First-principles data

V_O–2H complex near the a-Al₂O₃/bixbyite In₂O₃(001) interface, 5.2 Å into the amorphous Al2O3 from interface 1
functional: HSE06 hybrid DFT
remark: one site in one model; shallow levels aren't counted; the passivant doesn't stay bonded at the defect; includes a wider rearrangement of the stack
stable charge state with the Fermi level at the valence band maximum of bixbyite In₂O₃: 4 e
charge state of lowest formation energy with E_F at the CBM of In₂O₃ in the bixbyite structure: 2 e